{"formula": "orthorhombic CsAgO2", "sg": "Cmcm", "xc": "HSE06 hybrid DFT", "theoretical minimum direct energy gap [eV]": 3.05}
{"formula": "hexagonal K2ZnSbCl", "sg": "P63/mmc", "xc": "a calculation of effective masses (r2SCAN on HSE06's structure, without spin-orbit coupling)", "direction-averaged hole mass [mₑ]": 0.41, "electron density-of-states effective mass [mₑ]": 0.20, "electron effective mass in the lightest direction [mₑ]": 0.06, "heaviest principal electron mass [mₑ]": 3.14, "energy of the next band above the CBM at the same k-point, relative to the CBM [eV]": 0.08, "hole DOS mass [mₑ]": 1.66}
{"formula": "trigonal SrAlSiH", "sg": "P3m1", "xc": "r2SCAN meta-GGA", "electron density-of-states effective mass [mₑ]": 1.82, "electron effective mass in the lightest direction [mₑ]": 0.25, "heaviest principal electron mass [mₑ]": 1.65, "energy of the next band above the CBM at the same k-point, relative to the CBM [eV]": 1.78, "hole DOS mass [mₑ]": 0.95, "lowest hole effective mass in any crystal direction [mₑ]": 0.68}
{"formula": "cubic La4PdTl12", "sg": "Im-3m", "xc": "PBEsol, at 300 K with vibrations", "V(300 K) from PBEsol including phonons [Å^3/atom]": 27.14}
{"formula": "double perovskite cesium sodium scandium chloride", "xc": "the Bethe-Salpeter equation (on r2SCAN's bands)", "Bethe-Salpeter binding energy Eb of the first singlet exciton [eV]": 1.919, "energy of the first bright exciton relative to the lowest singlet exciton [meV]": 403, "first bright exciton's total oscillator strength [per nm³]": 1.33, "energy of the lowest singlet exciton relative to the lowest triplet [meV]": 130.7}
{"formula": "orthorhombic KCa2YO4", "sg": "Cmmm", "xc": "r2SCAN+rVV10", "formation energy from the elements [eV atom⁻¹]": -3.13}
{"formula": "tetragonal PbBeGeO4", "sg": "I-4", "xc": "HSE06 hybrid DFT", "theoretical minimum direct energy gap [eV]": 5.03, "density ρ [g/cm^3]": 6.16}
{"formula": "trigonal sodium hexachloroplumbate (Na2PbCl6)", "sg": "P312", "xc": "the Bethe-Salpeter equation (on r2SCAN's bands)", "Bethe-Salpeter binding energy Eb of the first singlet exciton [eV]": 1.445, "energy of the first bright exciton relative to the lowest singlet exciton [meV]": 411, "first bright exciton's total oscillator strength [per nm³]": 0.10, "energy of the lowest singlet exciton relative to the lowest triplet [meV]": 232.4}
{"formula": "rhombohedral YZrSe2", "sg": "R-3m", "xc": "DFT (PBEsol)", "formation energy from the elements [eV atom⁻¹]": -1.49}
{"formula": "barite-type rubidium perchlorate", "xc": "r2SCAN meta-GGA", "highest Γ-point phonon frequency without LO–TO splitting [cm-1]": 1167, "frequency of the most intense Raman mode in the 700–1400 cm⁻¹ range [cm-1]": 955, "Raman scattering efficiency of the strongest peak in the 700–1400 cm⁻¹ range [10⁻⁹ per cm and steradian]": 89.5, "differential Raman cross-section per unit volume summed over all non-LO lines between 700 and 1400 cm⁻¹ [10⁻⁹ per cm and steradian]": 114.5, "fraction of the full spectrum's integrated Raman intensity due to the strongest line from 700 to 1400 cm⁻¹ [%]": 52}
{"formula": "SrCdGe2O6", "sg": "R3", "xc": "r2SCAN, averaged at 300 K", "direction-averaged hole mass [mₑ]": 3.93}
{"formula": "NiPtZn2", "sg": "P4/mmm", "xc": "r2SCAN meta-GGA", "volume [Å^3/atom]": 12.9}
{"formula": "tetragonal dihafnium silicide (Hf2Si)", "sg": "I4/mcm", "xc": "PBEsol with the coupling to phonons", "linear specific heat coefficient [mJ/(mol K²)]": 3.83}
{"formula": "trigonal Li2NiZnGa2", "sg": "P-3m1", "xc": "r2SCAN meta-GGA", "magnetic moment [μ_B/atom]": 0.00}
{"formula": "rhombohedral PbGeF6", "sg": "R-3", "xc": "r2SCAN+rVV10", "magnetic moment [μ_B/atom]": 0.00}
{"formula": "tetragonal Na2AlGe", "sg": "P4/nmm", "xc": "r2SCAN meta-GGA", "density ρ [g/cm^3]": 2.41, "energy above the convex hull of competing phases [meV/atom]": 28, "cohesive energy per atom [eV atom⁻¹]": 2.57, "total DOS at the Fermi energy [per eV per atom]": 0.16}
{"formula": "tetragonal silver(II) oxide (AgO)", "sg": "P42/mmc", "xc": "r2SCAN meta-GGA", "density ρ [g/cm^3]": 7.08, "energy above the convex hull of competing phases [meV/atom]": -34, "cohesive energy per atom [eV atom⁻¹]": 3.01, "total DOS at the Fermi energy [per eV per atom]": 0.42, "measured": "AgO (P21/c): density 7.48 g/cm³"}
{"formula": "trigonal Bi2Ga2Se5", "sg": "P-3m1", "case": "temperature: 300", "xc": "Boltzmann equation in PET-MAD (on a structure that the potential relaxed and DFT didn't)", "average κL at room temperature (MLIP, BTE) [W/m-K]": 3.50, "MLIP-BTE lattice thermal conductivity κL in the best-conducting direction at room temperature [W/m-K]": 5.20, "lattice thermal conductivity along the least conductive direction at room temperature (BTE, machine-learned potential) [W/m-K]": 0.30, "lattice thermal conductivity anisotropy ratio κ_max/κ_min at room temperature (BTE, machine-learned potential)": 20.20, "mean phonon thermal conductivity κph at room temperature for isotopically pure material (Boltzmann transport, machine-learned force field) [W/m-K]": 3.60, "mean relative phonon linewidth at room temperature (BTE, machine-learning potential) [%]": 2.5}
{"formula": "Bi4Br3", "sg": "P-31m", "xc": "r2SCAN+rVV10", "volume [Å^3/atom]": 37.4}
{"formula": "rhombohedral Li3AuTe2", "sg": "R-3c", "xc": "r2SCAN meta-GGA", "high-frequency dielectric constant ε∞": 6.95}
{"formula": "monoclinic NaClO2", "sg": "C2/c", "xc": "r2SCAN+rVV10", "magnetic moment [μ_B/atom]": 0.00}
{"formula": "tetragonal BeGeP2", "sg": "P-4m2", "xc": "r2SCAN meta-GGA", "density ρ [g/cm^3]": 3.41, "energy above the convex hull of competing phases [meV/atom]": -38, "cohesive energy per atom [eV atom⁻¹]": 3.95}
{"formula": "trigonal BaMg2Bi2", "sg": "P-3m1", "case": "temperature: 300", "xc": "Boltzmann equation in PET-MAD, on a structure that the potential relaxed and DFT didn't", "average κL at room temperature (MLIP, BTE) [W/m-K]": 4.96, "MLIP-BTE lattice thermal conductivity κL in the best-conducting direction at room temperature [W/m-K]": 5.00, "lattice thermal conductivity along the least conductive direction at room temperature (BTE, machine-learned potential) [W/m-K]": 4.93, "lattice thermal conductivity anisotropy ratio κ_max/κ_min at room temperature (BTE, machine-learned potential)": 1.01, "mean phonon thermal conductivity κph at room temperature for isotopically pure material (Boltzmann transport, machine-learned force field) [W/m-K]": 5.00, "mean relative phonon linewidth at room temperature (BTE, machine-learning potential) [%]": 0.9}
{"formula": "trigonal Li3LuAs2", "sg": "P-3m1", "xc": "HSE06, on the structure from r2SCAN", "optical dielectric constant ε∞ calculated with HSE06": 10.23}
{"formula": "TaCBr", "sg": "Pmmn", "xc": "r2SCAN+rVV10", "formation energy from the elements [eV atom⁻¹]": -0.57}
{"formula": "tetragonal Ca3Cd4", "sg": "I4/mmm", "xc": "phonons alone in PBEsol, at 300 K", "electron MFP at room temperature [nm]": 10.0}
{"formula": "orthorhombic SiPCl", "sg": "Pnnm", "xc": "r2SCAN+D4", "formation energy from the elements [eV atom⁻¹]": -0.70}
{"formula": "cubic Fe3CuN", "sg": "Pm-3m", "xc": "r2SCAN meta-GGA", "volume [Å^3/atom]": 10.8}
{"formula": "RbBiS2", "sg": "C2/c", "xc": "r2SCAN meta-GGA", "density ρ [g/cm^3]": 4.43, "energy above the convex hull of competing phases [meV/atom]": 35, "cohesive energy per atom [eV atom⁻¹]": 3.11}
{"formula": "tetragonal LaRu2P2", "sg": "I4/mmm", "xc": "optB86b-vdW", "density ρ [g/cm^3]": 7.67, "energy above the convex hull of competing phases [meV/atom]": -77, "total DOS at the Fermi energy [per eV per atom]": 0.52}
{"formula": "monoclinic Hf3SnO8", "sg": "P2", "xc": "r2SCAN with spin-orbit coupling", "r2SCAN VBM valley splitting [meV]": 0.000}
{"formula": "Al3BC3", "sg": "P63/mmc", "xc": "r2SCAN+rVV10", "highest hole effective mass in any crystal direction [mₑ]": 1.72, "energy separation to the next band at the valence band maximum [eV]": 0.00, "closest approach in energy of the next band to the lowest conduction band in the vicinity of the CBM [eV]": 0.23, "minimum splitting between the top two valence bands near the VBM [eV]": 0.00, "mean effective mass m* of the heavier charge carrier [mₑ]": 1.32, "contrast between electron and hole directions": 2.1}